At the ωB97M-V//r2SCAN+rVV10 level, an inhibitor layer of dichlorodimethylsilane (bound by SiMe2Cl2 + H* → SiC2H6Cl* + HCl) on amorphous SiO2 with 4.1 OH per nm² (1.45 nm² cell) (remark: r2SCAN+rVV10 missed its lab check on layers' densities and losses; one patch of a glass that a learned potential made; the slab has a lower form; this layer may not form) shows a ΔE_rxn per added molecule, 0 → 0.7 nm⁻² of -0.62 eV, a ΔE_rxn per added molecule, 0.7 → 1.4 nm⁻² of -0.49 eV, a ΔE_rxn per added molecule, 1.4 → 2.1 nm⁻² of -0.37 eV, a ΔE_rxn per added molecule, 2.1 → 2.8 nm⁻² of -0.31 eV and a ΔE_rxn per added molecule, 2.8 → 3.4 nm⁻² of 0.01 eV.

According to BEEF-vdW on rev-vdW-DF2 geometries, an ordered monolayer of the phosphonic acid C10H6F17O3P (R-PO(OH)2 → RPO3H* + H*, R = 1H,1H,2H,2H-perfluorodecyl, H* on a surface anion) on α-Al2O3 (surface orientation (0001), no adsorbates) (remark: not checked against measurements; a small difference, which magnifies errors; at one density or more, protons moved, so the layer isn't quite the equation's product; at one density or more, includes a rearrangement of the surface) has a grafting energy per additional molecule between grafting densities of 2.04 and 2.56 nm⁻² (negative = favourable) of -4.6 eV and a grafting energy per additional molecule between grafting densities of 2.56 and 3.41 nm⁻² (negative = favourable) of -1.0 eV.

At the optB88-vdW//r2SCAN+rVV10 level, an inhibitor layer of pentanenitrile (bound by BuCN → C5H8N* + ½ H2) on bare TiN(100) (1.78 nm² cell) (remark: r2SCAN+rVV10 missed its lab check on layers' densities and losses) shows a ΔE_rxn per added molecule, 0 → 0.6 nm⁻² of -1.12 eV, a ΔE_rxn per added molecule, 0.6 → 1.1 nm⁻² of -1.21 eV, a ΔE_rxn per added molecule, 1.1 → 1.7 nm⁻² of -1.22 eV, a ΔE_rxn per added molecule, 1.7 → 2.2 nm⁻² of -1.37 eV, a ΔE_rxn per added molecule, 2.2 → 2.8 nm⁻² of -1.17 eV and a ΔE_rxn per added molecule, 2.8 → 3.4 nm⁻² of -0.52 eV.

At the r2SCAN+rVV10 on rev-vdW-DF2 geometries level, an ordered monolayer of the amine C4H11N (R-NH2 → RNH2*, R = butyl) on pristine Cu(111) (remark: not checked against measurements; a small difference, which magnifies errors; at one density or more, not every molecule is bonded to the surface) shows a grafting energy per additional molecule between grafting densities of 4.55 and 5.21 nm⁻² (negative = favourable) of -0.8 eV.

According to r2SCAN+rVV10 on rev-vdW-DF2 geometries, an ordered monolayer of the phosphonic acid C10H6F17O3P (R-PO(OH)2 → RPO3* + H2, R = 1H,1H,2H,2H-perfluorodecyl) on pristine Mo(110) (remark: not checked against measurements; a small difference, which magnifies errors) has a grafting energy per additional molecule between grafting densities of 2.38 and 2.86 nm⁻² (negative = favourable) of -4.5 eV and a grafting energy per additional molecule between grafting densities of 2.86 and 3.58 nm⁻² (negative = favourable) of -4.5 eV.

According to optB88-vdW on rev-vdW-DF2 geometries, an ordered monolayer of the silanetriol C6H8O3Si (O-H* + R-Si(OH)3 → O-Si(OH)2R* + H2O, R = phenyl) on (0001) face of beta-Si3N4 covered with 6.0 OH and 6.0 NH per nm² (remark: not checked against measurements; the silanes aren't cross-linked; a small difference, which magnifies errors) has a grafting energy per additional molecule between grafting densities of 2.00 and 4.00 nm⁻² (negative = favourable) of -0.8 eV.

At the r2SCAN+rVV10 on rev-vdW-DF2 geometries level, an ordered monolayer of the phosphonic acid C6H7O3P (R-PO(OH)2 → RPO3H* + ½ H2, R = phenyl) on pristine Ru(0001) (remark: not checked against measurements; a small difference, which magnifies errors) shows a grafting energy per additional molecule between grafting densities of 3.17 and 3.97 nm⁻² (negative = favourable) of -3.4 eV and a grafting energy per additional molecule between grafting densities of 3.97 and 4.54 nm⁻² (negative = favourable) of -2.9 eV.

According to optB88-vdW on rev-vdW-DF2 geometries, an ordered monolayer of the phosphonic acid C6H7O3P (R-PO(OH)2 → RPO3H* + H*, R = phenyl, H* on a surface anion) on pristine m-HfO2(001) (remark: not checked against measurements; a small difference, which magnifies errors; at one density or more, includes a rearrangement of the surface; at one density or more, protons moved, so the layer isn't quite the equation's product) has a grafting energy per additional molecule between grafting densities of 2.53 and 3.79 nm⁻² (negative = favourable) of -3.4 eV.

According to optB88-vdW//r2SCAN+rVV10, an inhibitor layer of pyrrole (bound by pyrrole → C4H4N* + ½ H2) on bare W(110) (1.48 nm² cell) (remark: r2SCAN+rVV10 missed its lab check on layers' densities and losses) has a ΔE_rxn per added molecule, 0 → 0.7 nm⁻² of -1.70 eV, a ΔE_rxn per added molecule, 0.7 → 1.3 nm⁻² of -1.68 eV, a ΔE_rxn per added molecule, 1.3 → 2 nm⁻² of -1.52 eV, a ΔE_rxn per added molecule, 2 → 2.7 nm⁻² of -1.41 eV, a ΔE_rxn per added molecule, 2.7 → 3.4 nm⁻² of -0.47 eV and a ΔE_rxn per added molecule, 3.4 → 4 nm⁻² of -0.58 eV.

At the BEEF-vdW on rev-vdW-DF2 geometries level, an ordered monolayer of the phosphonic acid C11H25O4P (R-PO(OH)2 → RPO3H* + H*, R = 11-hydroxyundecyl, H* on a surface anion) on bare anatase TiO2(101) (remark: not checked against measurements; a small difference, which magnifies errors; at one density or more, protons moved, so the layer isn't quite the equation's product) shows a grafting energy per additional molecule between grafting densities of 3.45 and 5.17 nm⁻² (negative = favourable) of -1.2 eV.

At the r2SCAN+rVV10 level, an inhibitor layer of butylphosphonic acid (bound by BuPO3H2 → PC4H10O3* + H*) on AlN(0001), with NH2 on three in four of the top Al atoms and NH3 on the rest (1.00 nm² cell) (remark: this method missed its lab check on layers' densities and losses; the polar slab has an unscreened field; this layer may not form) shows a ΔE_rxn per added molecule, 0 → 1 nm⁻² of -1.61 eV, a ΔE_rxn per added molecule, 1 → 2 nm⁻² of -1.84 eV, a ΔE_rxn per added molecule, 2 → 3 nm⁻² of -1.59 eV, a ΔE_rxn per added molecule, 3 → 4 nm⁻² of -1.54 eV and a ΔE_rxn per added molecule, 4 → 5 nm⁻² of -0.79 eV.

At the rev-vdW-DF2 level, an ordered monolayer of the phosphonic acid C11H25O3P (R-PO(OH)2 → RPO3H* + H*, R = undecyl, H* on a surface anion) on pristine m-WO3(001) (remark: not checked against measurements; a small difference, which magnifies errors; at one density or more, protons moved, so the layer isn't quite the equation's product) shows a grafting energy per additional molecule between grafting densities of 1.84 and 3.69 nm⁻² (negative = favourable) of -2.7 eV.